Simulation summary

r2SCAN+U gives MgCrBO4 (Pnma) an electron DOS mass m_de of 8.6 m₀, an effective conduction band density of states (300 K) of 6.4e+20 per cm³, a separation between the lowest conduction band and the next one of the same spin of 0.00 eV, an effective hole mass of 3.5 m₀, a m*_DOS,h of 4.2 m₀ and an effective density of states in the valence band at 300 K of 2.2e+20 per cm³. r2SCAN+rVV10 predicts that Rb4Ce3YS8 (R-3m) has an electron DOS mass m_de of 0.83 m₀, an effective conduction band density of states (300 K) of 1.9e+19 per cm³, a separation between the lowest conduction band and the next one of the same spin of 0.00 eV, an absolute energy difference between the majority- and minority-spin conduction band edges of 0.04 eV, a m*_DOS,h of 18 m₀ and an effective density of states in the valence band at 300 K of 1.9e+21 per cm³. DFT (r2SCAN) gives Au3SbS3 (R3c) an electron DOS mass m_de of 1.4 m₀, an effective conduction band density of states (300 K) of 4.2e+19 per cm³, a gap to the next-higher conduction band of 0.32 eV, an effective hole mass of 0.81 m₀, a m*_DOS,h of 0.73 m₀ and an effective density of states in the valence band at 300 K of 1.6e+19 per cm³. r2SCAN+rVV10 gives In2ThBr6 (C2/c) an electron DOS mass m_de of 2.0 m₀, an effective conduction band density of states (300 K) of 6.9e+19 per cm³, a gap to the next-higher conduction band of 0.13 eV, an effective hole mass of 2.8 m₀, a m*_DOS,h of 6.6 m₀ and an effective density of states in the valence band at 300 K of 4.2e+20 per cm³. DFT (r2SCAN) predicts that RbCuF5 (P4/mmm) has an electron DOS mass m_de of 6.6 m₀, an effective conduction band density of states (300 K) of 4.3e+20 per cm³, a separation between the lowest conduction band and the next one of the same spin of 0.20 eV, an effective hole mass of 0.59 m₀, a m*_DOS,h of 5.3 m₀ and an effective density of states in the valence band at 300 K of 3e+20 per cm³. r2SCAN+rVV10 gives RbAgAuCl6 (P1) an electron DOS mass m_de of 6.4 m₀, an effective conduction band density of states (300 K) of 4e+20 per cm³, a separation between the lowest conduction band and the next one of the same spin of 0.61 eV, an effective hole mass of 15 m₀, a m*_DOS,h of 13 m₀ and an effective density of states in the valence band at 300 K of 1.1e+21 per cm³. r2SCAN+rVV10 predicts that ordered Na0.2Li0.8I (I4/mmm) has an electron DOS mass m_de of 0.49 m₀, an effective conduction band density of states (300 K) of 8.7e+18 per cm³, a gap to the next-higher conduction band of 0.08 eV, an effective hole mass of 1.5 m₀, a m*_DOS,h of 5.3 m₀ and an effective density of states in the valence band at 300 K of 3.1e+20 per cm³. r2SCAN+rVV10 gives Cs2PbNp3S8 (R3m) an electron DOS mass m_de of 6.8 m₀, an effective conduction band density of states (300 K) of 4.5e+20 per cm³, a separation between the lowest conduction band and the next one of the same spin of 0.01 eV, an effective hole mass of 22 m₀, a m*_DOS,h of 8.7 m₀ and an effective density of states in the valence band at 300 K of 6.4e+20 per cm³. DFT (r2SCAN) predicts that Tl2SrPbO6 (R3) has an electron DOS mass m_de of 0.19 m₀, an effective conduction band density of states (300 K) of 2.1e+18 per cm³, a gap to the next-higher conduction band of 3.68 eV, an effective hole mass of 7.8 m₀, a m*_DOS,h of 18 m₀ and an effective density of states in the valence band at 300 K of 1.9e+21 per cm³. DFT (r2SCAN) predicts that PbYIO6 (P-31c) has an electron DOS mass m_de of 0.70 m₀, an effective conduction band density of states (300 K) of 1.5e+19 per cm³, a gap to the next-higher conduction band of 0.74 eV, an effective hole mass of 0.71 m₀, a m*_DOS,h of 0.69 m₀ and an effective density of states in the valence band at 300 K of 1.4e+19 per cm³. r2SCAN+rVV10 gives Rb2LiGdI6 (Fm-3m) an electron DOS mass m_de of 26 m₀, an effective conduction band density of states (300 K) of 3.3e+21 per cm³, a separation between the lowest conduction band and the next one of the same spin of 0.04 eV, an absolute energy difference between the majority- and minority-spin conduction band edges of 0.68 eV, an effective hole mass of 1.2 m₀ and a m*_DOS,h of 4.5 m₀. r2SCAN+rVV10 gives C3H6ClN3 (P21/c) an electron DOS mass m_de of 9.3 m₀, an effective conduction band density of states (300 K) of 7.1e+20 per cm³, a gap to the next-higher conduction band of 0.00 eV, an effective hole mass of 6.7 m₀, a m*_DOS,h of 10 m₀ and an effective density of states in the valence band at 300 K of 8.1e+20 per cm³. DFT (r2SCAN) gives SrSnF6 (R-3) an electron DOS mass m_de of 0.62 m₀, an effective conduction band density of states (300 K) of 1.2e+19 per cm³, a gap to the next-higher conduction band of 4.92 eV, an effective hole mass of 21 m₀, a m*_DOS,h of 43 m₀ and an effective density of states in the valence band at 300 K of 7.1e+21 per cm³. DFT (r2SCAN) gives MnFe3S4 (P-43m) an electron DOS mass m_de of 3.1 m₀, an effective conduction band density of states (300 K) of 1.3e+20 per cm³, a separation between the lowest conduction band and the next one of the same spin of 0.27 eV, an effective hole mass of 27 m₀, a m*_DOS,h of 18 m₀ and an effective density of states in the valence band at 300 K of 1.9e+21 per cm³. DFT (r2SCAN) predicts that Na2TlInS4 (P2/m) has an electron DOS mass m_de of 0.41 m₀, an effective conduction band density of states (300 K) of 6.7e+18 per cm³, a gap to the next-higher conduction band of 1.16 eV, an effective hole mass of 1.4 m₀, a m*_DOS,h of 6.5 m₀ and an effective density of states in the valence band at 300 K of 4.2e+20 per cm³. r2SCAN+rVV10 gives UZr2Se6 (P-31m) an electron DOS mass m_de of 5.9 m₀, an effective conduction band density of states (300 K) of 3.6e+20 per cm³, a separation between the lowest conduction band and the next one of the same spin of 0.22 eV, an effective hole mass of 1.2 m₀, a m*_DOS,h of 1.7 m₀ and an effective density of states in the valence band at 300 K of 5.5e+19 per cm³. DFT (r2SCAN) predicts that Ca3Al2TiO8 (P21) has an electron DOS mass m_de of 3.1 m₀, an effective conduction band density of states (300 K) of 1.4e+20 per cm³, a gap to the next-higher conduction band of 0.03 eV, an effective hole mass of 1.7 m₀, a m*_DOS,h of 3.1 m₀ and an effective density of states in the valence band at 300 K of 1.4e+20 per cm³. DFT (r2SCAN) gives RhSF (P21/c) an electron DOS mass m_de of 4.2 m₀, an effective conduction band density of states (300 K) of 2.2e+20 per cm³, a gap to the next-higher conduction band of 0.06 eV, an effective hole mass of 2.6 m₀, a m*_DOS,h of 5.6 m₀ and an effective density of states in the valence band at 300 K of 3.3e+20 per cm³. r2SCAN+U+rVV10 predicts that W2OF8 (P1) has an electron DOS mass m_de of 6.7 m₀, an effective conduction band density of states (300 K) of 4.4e+20 per cm³, a separation between the lowest conduction band and the next one of the same spin of 0.02 eV, an effective hole mass of 7.1 m₀, a m*_DOS,h of 11 m₀ and an effective density of states in the valence band at 300 K of 9.1e+20 per cm³. DFT (r2SCAN) gives Mn2SiSe4 olivine an electron DOS mass m_de of 0.64 m₀, an effective conduction band density of states (300 K) of 1.3e+19 per cm³, a separation between the lowest conduction band and the next one of the same spin of 0.28 eV, an effective hole mass of 0.84 m₀, a m*_DOS,h of 1.4 m₀ and an effective density of states in the valence band at 300 K of 4.2e+19 per cm³. DFT (r2SCAN) gives NaBaAlS3 (Pnma) an electron DOS mass m_de of 0.68 m₀, an effective conduction band density of states (300 K) of 1.4e+19 per cm³, a gap to the next-higher conduction band of 0.00 eV, an effective hole mass of 0.84 m₀, a m*_DOS,h of 2.4 m₀ and an effective density of states in the valence band at 300 K of 9.2e+19 per cm³. DFT (r2SCAN) predicts that Cs2Na3InO4 (P21/c) has an electron DOS mass m_de of 0.37 m₀, an effective conduction band density of states (300 K) of 5.6e+18 per cm³, a gap to the next-higher conduction band of 1.16 eV, an effective hole mass of 4.9 m₀, a m*_DOS,h of 12 m₀ and an effective density of states in the valence band at 300 K of 9.9e+20 per cm³. r2SCAN+rVV10 gives C10H10Cl6OZr (P-1) an electron DOS mass m_de of 9.5 m₀, an effective conduction band density of states (300 K) of 7.3e+20 per cm³, a gap to the next-higher conduction band of 0.00 eV, a m*_DOS,h of 15 m₀, an effective density of states in the valence band at 300 K of 1.5e+21 per cm³ and a valence-band separation E_v1 − E_v2 of 0.06 eV. r2SCAN+rVV10 predicts that Li2TlTmCl6 (R-3) has an electron DOS mass m_de of 2.3 m₀, an effective conduction band density of states (300 K) of 8.9e+19 per cm³, a gap to the next-higher conduction band of 0.10 eV, an effective hole mass of 1.4 m₀, a m*_DOS,h of 1.6 m₀ and an effective density of states in the valence band at 300 K of 5e+19 per cm³.